First-principles data

CuRhSr₂ (space group R3m, No. 160) by r2SCAN+rVV10 => absorption of a small sphere in water (400 to 700 nm) 26 μm²/μm³, absorption of a small sphere in water (700 to 1350 nm) 11 μm²/μm³
W₂SiP (space group P4mm, No. 99) by r2SCAN => field gradient Vzz (Si) -0.65 ×10²¹ V/m², field gradient's asymmetry (Si) 0.00, field gradient Vzz (P) 1.61 ×10²¹ V/m², field gradient's asymmetry (P) 0.00
CaPt6B2 (space group P6/mmm) by r2SCAN => shear modulus 48.6 GPa, Young's modulus 134 GPa, Poisson ratio 0.38, density 13.9 g/cm³, hydrostatic bulk modulus 179 GPa, universal anisotropy index 4.5
C₂₀H₁₂Cd₃N₁₄S₆ (space group P1̄, No. 2) by r2SCAN+rVV10 => volume 13.4 Å³/atom
Rb2CuCr4O14·2H2O (space group P-1) by r2SCAN => bulk modulus 18 GPa
CaPO3F·2H2O (space group P-1) by HSE06 => calculated band gap 7.20 eV
Ga₄Au₄Ca (space group P4₂/nmc, No. 137) by r2SCAN => mean Bader charge (Ca) 1.50 e, mean Bader charge (Au) -0.89 e, mean Bader charge (Ga) 0.51 e
GaCo₄Fe₂Si (space group R3̄m, No. 166) by r2SCAN => interband ε2 (0.5 eV) 18, interband ε2 (0.75 eV) 5.7, interband ε2 (1 eV) 2.4, interband ε2 (1.25 eV) 2.1, interband ε2 (1.5 eV) 11, interband ε2 (2 eV) 32